DFT results

Task: estimate the SCAN result for TiHfCAs (P-6m2).
Answer: E_form -1.0 eV atom⁻¹

Q: What does HSE06 give for MgAu₅As (P4/mmm)?
A: The E_form is -0.1 eV atom⁻¹.

Q: What does SOGGA give for BaCaSi4 (I-4m2)?
A: The E_form is -0.4 eV atom⁻¹.

Task: estimate the r2SCAN result for Cd₆S₅Se (C2/m).
Answer: E_form -0.7 eV atom⁻¹